Simulation summary

| crystal | symmetry | system | functional | computed band gap [eV] | expt. |
|---|---|---|---|---|---|
| Mo8Nb | I4/mmm, #139 | +0.5% (001) biaxial strain | r2SCAN | 0.00 | - |
| scheelite LuNbO4 | I41/a | - | HSE06 | 5.49 | - |
| MgO | P3m1, #156 | at the lattice parameters of ZnO | HSE06 | 5.26 | unstrained MgO (magnesia, Fm-3m): band gap = 7.8 eV |
| ilmenite-type ZnGeO3 | R-3, #148 | - | PBEsol | 2.33 | - |
| TaPd | P4/nmm | +2% uniaxial strain along [100] | LAK | 0.00 | - |
| Ag7Cu | P4/mmm | - | HSE06 | 0.00 | - |
| orthorhombic VInO4 | - | +3% (001) biaxial strain | HSE06 | 4.68 | - |
| HfV2N | P4/nmm | - | HSE06 | 0.00 | - |